Zn on Ga's site in wurtzite GaN [P63mc] (charge -1) was studied in DFT-PBEsol, where its on-site force constant of Zn (in any direction) equals 11.1 eV/Å².

Within ωB97M-V//ωB97X-D3(BJ), the gas-phase DEA reaction SiH₂Cl + e⁻ → SiH₂⁻ + Cl (remark: not checked against measurements) is found to have a thermochemical threshold energy at 0 K of 2.62 eV.

Within HSE06 ΔSCF on r²SCAN+rVV10 geometries, a C atom (bonded to 3 H and N; one of 3 alike) of intact adsorbed NMe3 on amorphous Al₂O₃ surface with OH at an areal density of 7.2 nm⁻² (at a coverage of 0.90/nm²) (remark: not checked against measurements; one small patch, and a learned potential made the glass; the surface is metastable, as it has a lower form) is found to have a core-level C 1s binding-energy shift (relative to C bonded to 3 H and N in gaseous NMe3) of -0.06 eV.

An O atom (bonded to 3 Ga; 3.49 Å from the defect) at an O vacancy holding two H (charge +2; as one H on metal and a hydroxyl; the missing O was bonded to 3 Ga; nearest metals Ga at 2.0 Å, Ga at 2.2 Å, Ga at 2.6 Å, Ga at 3.2 Å and Ga at 3.4 Å) in indium gallium oxide (amorphous, 1 In per 5 Ga) was studied in LAK on r²SCAN geometries (remark: such values missed their lab check; a learned potential made the glass), where its quadrupole coupling C_Q of ¹⁷O equals 6.36 MHz.

Within DFT (LDA), rutile TiO2 with 1 Al for Ti and 1 Ta for Ti in 8 formula units (lowest arrangement found, (110) film at +2% biaxial strain, space group P1, the ideal rutile cell's axes a ≤ b) (remark: not checked against measurements; for one orientation of the dopants; undoped rutile TiO2 comes out much too soft; includes local shifts around the defects) is found to have a mean polar displacement of Ti along a of 0.027 Å, a mean polar displacement of Ti along b of 0.046 Å and a mean polar displacement of Ti along c of 0.050 Å.

Within rev-vdW-DF2, CH₂CHCCHCHCHC(ads) → CHCHCCHCHCHC(ads) + H(ads) on the Rh(111) surface (remark: this method missed its lab check) is found to have an activation barrier from the adsorbed reactant of 0.43 eV.

Within r²SCAN+rVV10, ZrO₂:(Y,Ta) in the polar Pca2₁ phase, on 12.5% and 12.5% of cation sites respectively (zero stress, single Zr₂₄Y₄Ta₄O₆₄ SQS, single domain, axis 1 ∥ long axis, axis 3 ∥ P (fluorite reference)) (remark: not checked against measurements) is found to have a piezoelectric constant e33 of -1.89 C/m², a piezoelectric constant e31 of -2.01 C/m², a piezoelectric constant e32 of -1.92 C/m², a piezoelectric constant e15 of -0.29 C/m² and a piezoelectric constant e24 of 0.76 C/m².

Within r²SCAN on r²SCAN+rVV10 geometries, the reaction In-O + HF → In-F + H-O of one molecule with one In-O bond in a-In₂O₃ (attack at In 5-fold coordinated by O, leaving O 3-fold coordinated by In at 100° and 141° to the reacting bond, one 2.05 Å bond chosen for low product energy) (remark: the same calculation in r2SCAN+rVV10 missed its lab check on reaction energies; a learned potential made the glass; other bonds change too; the search is unsure in glasses with a metal; the molecule falls apart with no barrier; the attacked bond doesn't fully break) is found to have a reaction energy (from the free gas and the empty glass, negative if favourable) of -1.23 eV.

Within r²SCAN with semicore states, a Zn atom (bonded to 4 O at 1.93 to 2.00 Å) in reduced-density amorphous InGaZnO₄ (ρ = 5.24 g cm⁻³) (no defects, quench #2) (remark: such values missed their lab check; a learned potential made the glass) is found to have a quadrupole coupling C_Q of ⁶⁷Zn of 26.1 MHz.

An O atom (neighbours Ga at 1.83 Å (which has 3 O), Zn at 1.91 Å (4 O), Zn at 1.95 Å (4 O); 2.39 Å from the defect) at an O vacancy (charge +1; the missing O was bonded to 1 Ga and 3 Zn; nearest metals Ga at 1.7 Å, Zn at 1.8 Å, Zn at 2.8 Å, Zn at 2.8 Å and Zn at 3.1 Å) in gallium zinc oxide (amorphous, 1 Ga per 5 Zn) was studied in HSE06 on r²SCAN geometries (remark: not checked against measurements; a learned potential made the glass; this form is never the stable one in HSE06), where its isotropic ¹⁷O hyperfine coupling equals -54.9 MHz, its principal ¹⁷O hyperfine value (smallest in size) equals -44.4 MHz, its principal ¹⁷O hyperfine value (middle in size) equals -44.7 MHz and its principal ¹⁷O hyperfine value (largest in size) equals -75.6 MHz.

V_O defect in the interface region of a-Al₂O₃ on a-InGa₃Zn₂O₈ (2.3 Å into the amorphous InGa3Zn2O8 from interface 2, total charge 0, reaction: the O vacancy + H2 → 2 H on its cations) was studied in HISS (remark: one path at one site in one model; not checked against measurements), where its energy of the final state relative to the neutral site alone and H2 in the gas equals -0.13 eV.

incoming O atom adsorbed on Mo(321) with 16.2 Si per nm² already on the surface (1.11 nm² surface supercell) was studied in optB88-vdW//rev-vdW-DF2 (remark: the same calculation in rev-vdW-DF2 missed its lab check on clean surfaces), where its formation energy (against H2O(g) and H2(g)) equals -1.24 eV and its change in adsorption energy from the clean surface (positive if weaker) equals 0.64 eV.

splitting of chemisorbed CH₂OH into adsorbed CHOH and a hydrogen adatom on Al-terminated RuAl(100) was studied in harmonic transition-state theory on optB88-vdW//rev-vdW-DF2 (remark: the same calculation in rev-vdW-DF2 missed its lab check on barriers), where its log10 of the forward rate constant in s⁻¹ (200 °C) equals -6.5, its log10 of the forward rate constant in s⁻¹ (300 °C) equals -3.1, its log10 of the forward rate constant in s⁻¹ (400 °C) equals -0.6 and its log10 of the backward rate constant in s⁻¹ (300 °C, per site at unit coverages) equals 5.6.

A Ga atom (bonded to 4 O; 3.76 Å from the defect) at interstitial H (charge +1; as a hydroxyl; nearest metals Ga at 2.4 Å, Ga at 2.6 Å, Ga at 2.6 Å, Ga at 3.1 Å and Ga at 3.4 Å) in amorphous Ga2O3 was studied in DFT-r2SCAN (remark: such values missed their lab check; a learned potential made the glass; includes a lasting rearrangement of the glass), where its quadrupole coupling C_Q of ⁷¹Ga equals 37.3 MHz and its field-gradient asymmetry η equals 0.43.

Within PBEsol ΔSCF on r²SCAN geometries, the point defect Si_Zr in m-ZrO₂ (charge 0, atom: Zr with 7 O at 2.02 to 2.28 Å, 3.9 Å from the defect) (remark: such values missed their lab check, which had only other elements) is found to have a core-level Zr 3d binding-energy shift (relative to the perfect crystal) of 0.35 eV.

InPd₂La [#194] (at the r2SCAN equilibrium geometry) was studied in DFT-HSE06, where its product ρλ of resistivity and mean free path (constant mean free path, along a) equals 11.6 ×10⁻¹⁶ Ω m², its product ρλ of resistivity and mean free path (constant mean free path, along c) equals 22.6 ×10⁻¹⁶ Ω m² and its product ρλ of resistivity and mean free path (constant mean free path, from the conductivity's mean over directions) equals 13.9 ×10⁻¹⁶ Ω m².

Within DD-PBE0 on r²SCAN geometries, a-SiOₓ with x = 1.5 and one extra Mo atom (charge q = +1, average of all cells) (remark: not checked against measurements; the glass is a bond-switching model; an electronic state is unsure; a saddle is unconfirmed) is found to have a barrier to migrate 10 Å from its lowest site of 1.62 eV.

gaseous TaOCl (name: chlorooxotantalum) was studied in ωB97M-V without VV10//ωB97X-D3(BJ) (remark: not checked against measurements; a ground state's spin is unsure; spin-contaminated; lacks the spin-orbit correction), where its mean static electronic polarizability equals 10.9 Å³.

Within r²SCAN ΔSCF on r²SCAN+rVV10 geometries, an O atom (bonded to Mo) of intact adsorbed MoO2Cl2 on clean monoclinic HfO₂(001) surface (at a coverage of 0.95/nm²) (remark: its lab check passed, but had no case like this; the surface is metastable, as it has a lower form; partly dissociated, with a bond stretched by over 18%; at best metastable, as a reacted form is lower; a bond of the surface opens) is found to have a core-level O 1s binding energy (from the vacuum level of the adsorbate-free surface, calibrated to one measured line) of 536.37 eV, a core-level O 1s binding-energy shift (relative to the substrate's own line) of 0.32 eV, an initial-state part of the O 1s shift (relative to the substrate's own line) of 0.77 eV and a final-state (screening) part of the O 1s shift (relative to the substrate's own line) of -0.45 eV.

Within r²SCAN-D4//ωB97X-D3(BJ), the ionizing collision of an electron with a free BF(NH₂)₂ molecule producing B(NH₂)₂ + F⁺ + 2e (remark: not checked against measurements) is found to have a thermochemical threshold energy at 0 K of 24.55 eV.

Within r²SCAN-D4/SMD//B3LYP-D4, the aqueous cleavage of the Si-N bond of Si(OH)3-N(SiH3)2 (a cluster model of silicon nitride) by H3PO4 (3 further explicit waters, etchant at 1 mol/L, associative path) (remark: this method missed its lab check; ωB97M-V's Si-N barriers are far below those from measured etch rates) is found to have a Gibbs energy barrier at 25 °C (largest rise from the reactants or any minimum reached first) of 68.4 kJ/mol and a log10 of the Eyring rate per bond in s⁻¹ (25 °C, 1 mol/L of etchant) of 0.8.

Within LAK on r²SCAN geometries, 4H-SiC (P63mc) with N on 1.56% of the Si sites (7.6×10²⁰ cm⁻³) (periodic array of neutral dopants, site beside 4 C (quasi-cubic), at the undoped r2SCAN lattice, site symmetry m, no spin-orbit coupling) (remark: not checked against measurements; another form is close in energy, and other methods may prefer it; the valence band edge is ill-defined) is found to have a calculated mean energy of the majority-spin N p level in the gap (above the valence band edge) of 1.05 eV, a calculated bottom of the majority-spin N p level in the gap (above the valence band edge) of 0.92 eV, a calculated top of the majority-spin N p level in the gap (above the valence band edge) of 1.11 eV, a filling of the majority-spin N p level in the gap of 100 % and a share on N of the majority-spin N p level in the gap of 35 %.

Within DFT-HSE06, the oxygen vacancy after Cl addition in the near-interface region of Al₂O₃ (amorphous) on In₂O₃(001) (bixbyite) (5.2 Å into the a-Al₂O₃ from interface 1) (remark: one site in one model; a nearby site is lower; a lower state of another sort isn't counted; a lower structure may be missing; not checked against measurements) is found to have a binding energy (positive if bound) relative to a free Cl atom (Fermi level at the VBM of bixbyite In2O3) of 0.88 eV and a binding energy (positive if bound) relative to a free Cl atom (Fermi level at mid-gap of bixbyite In2O3) of 2.18 eV.

Within LAK on r²SCAN geometries, Si₃Ge (space group P-4m2) with 12.5% of the Ge atoms replaced by C (1.5×10²¹ cm⁻³) (ordered alloy, neutral dopants in a periodic supercell, undoped r2SCAN lattice parameters, without SOC) (remark: not checked against measurements) is found to have a calculated band gap of the undoped host of 0.929 eV and a calculated gap between the doped cell's filled and empty bands (at the sampled k-points) of 0.922 eV.